DFT results

GaS/α-In2Se3 heterostructure (monolayer on polar monolayer), 30°-twisted 2×2-on-√3×√3 heterostructure, misfit strain in the polar layer, its tetrahedral side in contact, its dipole directed toward GaS
functional: rev-vdW-DF2
remark: not checked against measurements
VBM relative to the vacuum level above: -5.435 eV
conduction band minimum relative to the top vacuum level: -4.754 eV

monolayer WS2 sandwiched between two MoS2 monolayers in AbA BcB CaC registry (lettered from the bottom), stacking sequence read from the bottom up, capital letters denote anions, lattice-matched by strain
functional: HSE06 on r2SCAN+rVV10 geometries
remark: not checked against measurements
VBM at Γ relative to the vacuum level above: -5.742 eV
layer 1 character of the valence-band maximum (bottom layer = 1): 14 %
layer 2 character of the valence-band maximum (bottom layer = 1): 66 %
layer 3 character of the valence-band maximum (bottom layer = 1): 20 %
CB edge position (K point) vs. top vacuum level: -4.320 eV
contribution of layer 1 from the bottom to the conduction band minimum: 100 %

stack of α-In2Se3 (fourfold side down), α-In2Se3 (fourfold side up) and α-In2Se3 (fourfold side down) (bottom to top) in AbBcA BcAaB AbBcA stacking, stacking sequence read from the bottom up, capital letters denote anions
functional: DFT (LDA)
remark: not checked against measurements
VBM relative to the vacuum level above: -6.332 eV
conduction band minimum relative to the top vacuum level: -6.058 eV

5-layer stack of WS2 in AbA CaC AbA BcB CaC stacking, stacking sequence read from the bottom up, capital letters denote anions
functional: DFT (LDA)
remark: not checked against measurements
VBM relative to the vacuum level above: -5.396 eV
conduction band minimum relative to the top vacuum level: -4.476 eV

4-layer stack of GaS in AbbA BccB CaaC AbbA stacking, stacking sequence read from the bottom up, capital letters denote anions
functional: rev-vdW-DF2 with spin-orbit coupling
remark: not checked against measurements
highest valence-band energy minus the top-side vacuum energy, at 0.10 of the way from the Γ point to the K point: -5.939 eV
layer 1 character of the valence-band maximum (bottom layer = 1): 12 %
layer 2 character of the valence-band maximum (bottom layer = 1): 35 %
layer 3 character of the valence-band maximum (bottom layer = 1): 38 %
layer 4 character of the valence-band maximum (bottom layer = 1): 15 %
E_CBM at Γ w.r.t. the vacuum above the top surface: -4.197 eV

5L WSe2 (AbA CaC AcA CbC BcB), stacking sequence read from the bottom up, capital letters denote anions
functional: optB86b-vdW
remark: not checked against measurements
VBM relative to the vacuum level above: -5.081 eV
conduction band minimum relative to the top vacuum level: -4.016 eV

antiparallel bilayer of boron phosphide on MoS2 in AbA Cb stacking, stacking sequence read from the bottom up, capital letters denote anions, lattice-matched by strain
functional: HSE06 on r2SCAN+rVV10 geometries
remark: not checked against measurements
VBM at K relative to the vacuum level above: -5.442 eV
layer 1 character of the valence-band maximum (bottom layer = 1): 10 %
layer 2 character of the valence-band maximum (bottom layer = 1): 90 %
CB edge position (K point) vs. top vacuum level: -4.146 eV
contribution of layer 1 from the bottom to the conduction band minimum: 38 %
contribution of layer 2 from the bottom to the conduction band minimum: 62 %

AbA BcB CaC BcB stacked MoS2 multilayer (layer number N = 4), stacking sequence read from the bottom up, capital letters denote anions
functional: rev-vdW-DF2 with spin-orbit coupling
remark: not checked against measurements
VBM at Γ relative to the vacuum level above: -5.517 eV
layer 1 character of the valence-band maximum (bottom layer = 1): 6 %
layer 2 character of the valence-band maximum (bottom layer = 1): 34 %
layer 3 character of the valence-band maximum (bottom layer = 1): 48 %
layer 4 character of the valence-band maximum (bottom layer = 1): 12 %
E_CBM at wave vector 0.56 × ΓK w.r.t. the vacuum above the top surface: -4.566 eV

a CuInP2S6-type monolayer of CuInP2S6, at +4% biaxial strain, relaxed from a polar start, dipole pointing up
functional: DFT (LDA)
remark: not checked against measurements
VBM relative to the vacuum level above: -6.130 eV
conduction band minimum relative to the top vacuum level: -4.771 eV

R-type MoSe2 homobilayer with AbA BcB stacking, stacking sequence read from the bottom up, capital letters denote anions
functional: optB86b-vdW
remark: not checked against measurements
VBM relative to the vacuum level above: -5.344 eV
conduction band minimum relative to the top vacuum level: -4.138 eV

monolayer WSe2 on a polar monolayer of α-In2Se3-type Ga2Se3, 2×2 on √3×√3 cells, rotated by 30°, the polar layer strained to fit, the polar layer's dipole towards WSe2, which lies on its fourfold side
functional: r2SCAN+rVV10
remark: not checked against measurements
valence band maximum relative to the vacuum above (at 0.50 of the way from Γ to K in the supercell's folded zone): -5.226 eV
layer 1 character of the valence-band maximum (bottom layer = 1): 100 %
layer 2 character of the valence-band maximum (bottom layer = 1): 0.00 %
conduction band minimum at the supercell Γ point relative to the vacuum level above: -3.771 eV
contribution of layer 1 from the bottom to the conduction band minimum: 96 %
contribution of layer 2 from the bottom to the conduction band minimum: 4 %

a bilayer of H-MoSTe (S-Mo-Te from the bottom) on WSe2 in AbA BcB stacking, sites lettered from the bottom, anions in capitals, strained to a common lattice
functional: r2SCAN+rVV10
remark: not checked against measurements
VBM at Γ relative to the vacuum level above: -3.820 eV
layer 1 character of the valence-band maximum (bottom layer = 1): 61 %
layer 2 character of the valence-band maximum (bottom layer = 1): 39 %
CB edge position (K point) vs. top vacuum level: -3.330 eV
contribution of layer 1 from the bottom to the conduction band minimum: 0.00 %
contribution of layer 2 from the bottom to the conduction band minimum: 100 %